DFT results

Cs2HgGeTe4 (Fddd) by r²SCAN+rVV10 → calculated density 5.39 g/cm^3, atomization energy per atom 2.71 eV/atom
Ni2Si3 (P63/mmc) by r2SCAN → calculated density 5.22 g/cm^3, energy relative to the most stable decomposition products 15 meV atom⁻¹, atomization energy per atom 5.05 eV/atom, electronic DOS g(EF) 0.27 per eV per atom